| formula | symmetry | theory | result |
|---|---|---|---|
| DySmMn₈C₂ | P6/mmm, no. 191 | GGA-PBE | V/N 13.2 Å^3/atom |
| CoNi₂Si₆ | Immm, no. 71 | optB86b-vdW | average DOS within approximately ±0.2 eV of the Fermi level 0.169 states/eV per atom |